Computed values

According to a learned potential, Sc4SbTe3 [P63/mmc] (pair: Sb Te) has a lowest two-atom swap energy from a machine-learned potential (MLIP-relaxed cells, no DFT relaxation) of -0.02 eV and an E(lowest other ordering) − E(crystal) from an ML potential (ML-relaxed cells without DFT relaxation, smallest cells only unless clearly negative in another) of 9 meV per atom.

According to a learned potential, ReAlGe [I4mm] (pair: Al Ge) has a lowest two-atom swap energy from a machine-learned potential (MLIP-relaxed cells, no DFT relaxation) of 0.37 eV and an E(lowest other ordering) − E(crystal) from an ML potential (ML-relaxed cells without DFT relaxation, smallest cells only unless clearly negative in another) of 29 meV per atom.

According to a learned potential, Zr5GeSb3 [P63/mcm] (pair: Ge Sb) has a lowest two-atom swap energy from a machine-learned potential (MLIP-relaxed cells, no DFT relaxation) of 1.02 eV and an E(lowest other ordering) − E(crystal) from an ML potential (ML-relaxed cells without DFT relaxation, smallest cells only unless clearly negative in another) of 58 meV per atom.